GdAs₃₁Te₁₆Se₃₂ (Cm, no. 8) by r2SCAN+rVV10 => mass density 5.60 g/cc, energy relative to the most stable decomposition products 17 meV atom⁻¹, cohesive energy of the solid 2.96 eV/atom
GaAlGeSiSe₂ (R3̄m, no. 166) by r2SCAN+rVV10 => mass density 4.15 g/cc, energy relative to the most stable decomposition products 18 meV atom⁻¹, cohesive energy of the solid 4.02 eV/atom
KZr₂Ir₃Pd₂Al₂SbAs (P3m1, no. 156) by r2SCAN => mass density 9.09 g/cc, energy relative to the most stable decomposition products 85 meV atom⁻¹, cohesive energy of the solid 5.41 eV/atom, density of states at the Fermi energy 0.26 per eV per atom
bismuth telluride (P3̄1c, no. 163) by r2SCAN+D4 => mass density 7.18 g/cc, energy relative to the most stable decomposition products 13 meV atom⁻¹; vs measured: Bi2Te3 (rhombohedral, R-3m): density = 7.7 g/cm³ (293 K)